Calculated properties

Task: estimate the DFT (r2SCAN) result for Cd2Al2O5 (R3m).
Answer: self-trapped hole level depth 0.89 eV and E_ST (hole) 0.31 eV

Q: What does DFT (r2SCAN) give for ordered AgGa0.5Al0.5O2 (P-3m1)?
A: The self-trapped hole level depth is 0.39 eV and the E_ST (hole) is 0.08 eV.

Q: What does DFT (r2SCAN) give for ScB3O6 (C2)?
A: The self-trapped hole level depth is 2.47 eV and the E_ST (hole) is 0.945 eV.

Q: What does r2SCAN+rVV10 give for PbC2O4 (P-1)?
A: The self-trapped hole level depth is 2.30 eV and the E_ST (hole) is 0.687 eV.

Task: estimate the DFT (r2SCAN) result for zircon-type praseodymium orthovanadate.
Answer: self-trapped hole level depth 0.91 eV and E_ST (hole) 0.40 eV

Task: estimate the DFT (r2SCAN) result for Ca2CdZnS4 (I-42m).
Answer: self-trapped hole level depth 0.95 eV and E_ST (hole) 0.19 eV

Q: What does DFT (r2SCAN) give for Ca4Al2Si2O11 (C2)?
A: The self-trapped hole level depth is 2.03 eV and the E_ST (hole) is 0.83 eV.

Q: What does r2SCAN+rVV10 give for scheelite-type barium tungstate?
A: The self-trapped hole level depth is 2.02 eV and the E_ST (hole) is 0.623 eV.

Task: estimate the DFT (r2SCAN) result for Mg3SeS2 (Cc).
Answer: self-trapped hole level depth 0.90 eV and E_ST (hole) 0.31 eV

Q: What does r2SCAN+rVV10 give for CdSeO3 (Pnma)?
A: The self-trapped hole level depth is 1.34 eV and the E_ST (hole) is 0.466 eV.

Q: What does DFT (r2SCAN) give for brannerite-type magnesium metavanadate?
A: The self-trapped hole level depth is 1.82 eV and the E_ST (hole) is 0.459 eV.

Q: What does DFT (r2SCAN) give for wolframite-type scandium niobate (P2/c)?
A: The self-trapped hole level depth is 1.66 eV and the E_ST (hole) is 0.571 eV.

Task: estimate the DFT (r2SCAN) result for CsYCdSe3 (Cmcm).
Answer: self-trapped hole level depth 1.18 eV and E_ST (hole) 0.201 eV

Task: estimate the DFT (r2SCAN) result for thorutite (thorium titanate).
Answer: self-trapped hole level depth 1.79 eV and E_ST (hole) 0.611 eV

Q: What does DFT (r2SCAN) give for barium arsenate (Ba3(AsO4)2) (R-3m)?
A: The self-trapped hole level depth is 2.82 eV and the E_ST (hole) is 0.98 eV.

Q: What does DFT (r2SCAN) give for scheelite hafnium germanate?
A: The self-trapped hole level depth is 1.56 eV and the E_ST (hole) is 0.50 eV.

Q: What does r2SCAN+rVV10 give for tin(II) oxalate (SnC2O4) (C2/c)?
A: The self-trapped hole level depth is 1.95 eV and the E_ST (hole) is 0.691 eV.

Task: estimate the DFT (r2SCAN) result for ThGeO4 (I41/amd).
Answer: self-trapped hole level depth 1.66 eV and E_ST (hole) 0.425 eV

Task: estimate the DFT (r2SCAN) result for magnesium gallate (MgGa2O4) (P2_1/c).
Answer: self-trapped hole level depth 2.25 eV and E_ST (hole) 0.957 eV

Task: estimate the DFT (r2SCAN) result for Ga2TeS2 (I4_1md).
Answer: self-trapped hole level depth 0.34 eV and E_ST (hole) 0.088 eV

Q: What does DFT (r2SCAN) give for K2SnTe3 (P-1)?
A: The self-trapped hole level depth is 1.09 eV and the E_ST (hole) is 0.39 eV.

Task: estimate the DFT (r2SCAN) result for IrP3O9 (P-1).
Answer: self-trapped hole level depth 1.21 eV and E_ST (hole) 0.546 eV

Q: What does DFT (r2SCAN) give for sodium sulfite (Na2SO3) (P-3)?
A: The self-trapped hole level depth is 3.11 eV and the E_ST (hole) is 1.31 eV.

Q: What does r2SCAN+rVV10 give for Bi6MoO12 (R-3)?
A: The self-trapped hole level depth is 0.98 eV and the E_ST (hole) is 0.24 eV.

Task: estimate the DFT (r2SCAN) result for magnesium hafnate (MgHfO3) (R3c).
Answer: self-trapped hole level depth 2.14 eV, E_ST (hole) 0.80 eV and O-site self-trapped hole (STH) level above the valence band edge 2.14 eV

Q: What does DFT (r2SCAN) give for rhombohedral NdOF (R-3m)?
A: The self-trapped hole level depth is 2.16 eV and the E_ST (hole) is 0.697 eV.

Task: estimate the DFT (r2SCAN) result for Bi7Ta3O18 (P1).
Answer: self-trapped hole level depth 1.33 eV and E_ST (hole) 0.54 eV

Task: estimate the r2SCAN+rVV10 result for SbSeS5 (P1).
Answer: self-trapped hole level depth 0.38 eV and E_ST (hole) 0.094 eV

Q: What does DFT (r2SCAN) give for Na5P3O10 (C2/c)?
A: The self-trapped hole level depth is 2.78 eV and the E_ST (hole) is 1.184 eV.

Task: estimate the r2SCAN+rVV10 result for B-tantalum pentoxide (C2/c).
Answer: self-trapped hole level depth 1.60 eV, E_ST (hole) 0.49 eV and O-site self-trapped hole (STH) level above the valence band edge 1.60 eV

Q: What does DFT (r2SCAN) give for Ba2Ca(BO3)2 (C2/m)?
A: The self-trapped hole level depth is 1.91 eV and the E_ST (hole) is 0.705 eV.

Q: What does DFT (r2SCAN) give for Li2PdO3 (C2/m)?
A: The self-trapped hole level depth is 0.71 eV, the E_ST (hole) is 0.13 eV and the O-site self-trapped hole (STH) level above the valence band edge is 0.71 eV.